Calculated properties

r2SCAN with a full core hole predicts that an O atom (neighbours Ga at 1.90 Å (which has 4 O), Ga at 1.99 Å (4 O), In at 2.26 Å (6 O), In at 2.41 Å (6 O)) in In-Ga-Zn oxide (amorphous, 3:2:1 metal atomic ratio) (melt-quench model no. 3, without defects, 1 eV smearing, energy calibration from the experimental ZnO peak position) (remark: such values missed their lab check; a learned potential made the glass) has an E_onset (O K-edge, σ = 0.25 Mb) of 532.45 eV, an O K-edge XAS centroid (528–548 eV) of 538.05 eV, an energy of the 1st of 2 peaks in the oxygen K-edge X-ray absorption spectrum of 534.3 eV and an absorption peak position E_peak at the O K edge (peak 2 of 2) of 536.8 eV. r2SCAN with a full core hole gives an O atom (neighbours Ga at 1.89 Å (which has 4 O), Zn at 1.91 Å (3 O), Ga at 2.03 Å (3 O); 2.69 Å from the defect) at an O vacancy (charge 0; the missing O was bonded to 2 Ga and 1 Zn; nearest metals Ga at 1.5 Å, Ga at 1.7 Å, Zn at 2.6 Å, Zn at 3.2 Å and Ga at 3.6 Å) in gallium zinc oxide (amorphous, 2 Ga per 1 Zn) (broadened by 1 eV, energy scale aligned to the experimental peak of ZnO) (remark: such values missed their lab check; a learned potential made the glass) an E_onset (O K-edge, σ = 0.25 Mb) of 532.05 eV, an O K-edge XAS centroid (528–548 eV) of 538.44 eV, an energy of the 1st of 3 peaks in the oxygen K-edge X-ray absorption spectrum of 533.2 eV, an absorption peak position E_peak at the O K edge (peak 2 of 3) of 536.6 eV and an energy position of peak 3 of 3 in the O K-edge absorption spectrum of 542.0 eV. r2SCAN with half a core hole gives an O atom (neighbours Ga at 1.91 Å (which has 4 O), In at 2.17 Å (6 O), In at 2.20 Å (5 O), In at 2.27 Å (6 O)) in amorphous InGaZnO4 (cooled at 270 K/ps) (defect-free, quenched sample 6, 1 eV broadening, energy scale calibrated to ZnO's measured peak) (remark: such values missed their lab check; a learned potential made the glass) an E_onset (O K-edge, σ = 0.25 Mb) of 531.87 eV, an O K-edge XAS centroid (528–548 eV) of 538.66 eV, an energy of the 1st of 3 peaks in the oxygen K-edge X-ray absorption spectrum of 534.0 eV, an absorption peak position E_peak at the O K edge (peak 2 of 3) of 538.6 eV and an energy position of peak 3 of 3 in the O K-edge absorption spectrum of 540.8 eV. r2SCAN with a full core hole gives an O atom (neighbours Zn at 1.99 Å (which has 4 O), Zn at 2.02 Å (4 O), Zn at 2.05 Å (4 O), Zn at 2.20 Å (4 O)) in indium zinc oxide (amorphous, 1 In per 5 Zn) (melt-quench model no. 5, without defects, 1 eV smearing, energy calibration from the experimental ZnO peak position) (remark: such values missed their lab check; a learned potential made the glass) an E_onset (O K-edge, σ = 0.25 Mb) of 531.70 eV, an O K-edge XAS centroid (528–548 eV) of 538.10 eV, an energy of the 1st of 3 peaks in the oxygen K-edge X-ray absorption spectrum of 535.1 eV, an absorption peak position E_peak at the O K edge (peak 2 of 3) of 537.4 eV and an energy position of peak 3 of 3 in the O K-edge absorption spectrum of 544.0 eV. r2SCAN with a full core hole gives an O atom (neighbours In at 2.11 Å (which has 6 O), In at 2.11 Å (5 O), In at 2.20 Å (6 O)) in indium zinc oxide (amorphous, 2 In per 1 Zn) (melt-quench model no. 4, without defects, 1 eV smearing, energy calibration from the experimental ZnO peak position) (remark: such values missed their lab check; a learned potential made the glass) an E_onset (O K-edge, σ = 0.25 Mb) of 531.59 eV, an O K-edge XAS centroid (528–548 eV) of 538.10 eV, an energy of the 1st of 2 peaks in the oxygen K-edge X-ray absorption spectrum of 533.4 eV and an absorption peak position E_peak at the O K edge (peak 2 of 2) of 537.1 eV. LAK with a full core hole on r2SCAN geometries predicts that an O atom (neighbours Ga at 1.81 Å (which has 4 O), Zn at 1.91 Å (4 O), Zn at 1.96 Å (4 O); 2.28 Å from the defect) at an O vacancy (charge +2; the missing O was bonded to 2 Ga and 1 Zn; nearest metals Ga at 2.0 Å, Ga at 2.1 Å, Zn at 2.1 Å, Ga at 2.2 Å and Ga at 3.2 Å) in amorphous Ga-Zn oxide (Ga:Zn = 1:1) (1 eV broadening, energy scale calibrated to ZnO's measured peak) (remark: such values missed their lab check; a learned potential made the glass; includes a lasting rearrangement of the glass) has an E_onset (O K-edge, σ = 0.25 Mb) of 531.87 eV, an O K-edge XAS centroid (528–548 eV) of 538.57 eV, an energy of the 1st of 2 peaks in the oxygen K-edge X-ray absorption spectrum of 535.7 eV and an absorption peak position E_peak at the O K edge (peak 2 of 2) of 542.7 eV. LAK with a full core hole on r2SCAN geometries gives an O atom (neighbours Ga at 1.85 Å (which has 4 O), In at 2.22 Å (6 O), In at 2.33 Å (6 O), In at 2.38 Å (6 O)) in amorphous In-Ga oxide (In:Ga = 2:1) (defect-free, quenched sample 7, 1 eV broadening, energy scale calibrated to ZnO's measured peak) (remark: such values missed their lab check; a learned potential made the glass) an E_onset (O K-edge, σ = 0.25 Mb) of 531.95 eV, an O K-edge XAS centroid (528–548 eV) of 538.07 eV, an energy of the 1st of 2 peaks in the oxygen K-edge X-ray absorption spectrum of 534.1 eV and an absorption peak position E_peak at the O K edge (peak 2 of 2) of 537.1 eV. r2SCAN with half a core hole predicts that an O atom (of a hydroxyl; neighbours Ga at 1.85 Å (which has 4 O), In at 2.20 Å (6 O); H at 1.003 Å; 1.0 Å from the defect) at interstitial H (charge +1; as a hydroxyl; nearest metals Ga at 2.4 Å, Ga at 2.5 Å, In at 2.6 Å, Ga at 2.9 Å and In at 3.3 Å) in amorphous In-Ga oxide (In:Ga = 1:2) (1 eV broadening, energy scale calibrated to ZnO's measured peak) (remark: such values missed their lab check; a learned potential made the glass; includes a lasting rearrangement of the glass) has an E_onset (O K-edge, σ = 0.25 Mb) of 533.50 eV, an O K-edge XAS centroid (528–548 eV) of 540.32 eV, an energy of the 1st of 4 peaks in the oxygen K-edge X-ray absorption spectrum of 535.0 eV, an absorption peak position E_peak at the O K edge (peak 2 of 4) of 538.5 eV, an energy position of peak 3 of 4 in the O K-edge absorption spectrum of 540.6 eV and a position of the 4th of 4 absorption peaks at the O K edge of 543.0 eV. r2SCAN with half a core hole gives the mean spectrum of 8 random O atoms in amorphous In-Ga-Zn oxide (In:Ga:Zn = 2:3:1) (defect-free, quenched sample 3, 1 eV broadening, energy scale calibrated to ZnO's measured peak) (remark: such values missed their lab check; a learned potential made the glass) an E_onset (O K-edge, σ = 0.25 Mb) of 531.90 eV, an O K-edge XAS centroid (528–548 eV) of 538.97 eV and a position of the only O K-edge absorption peak of 538.5 eV.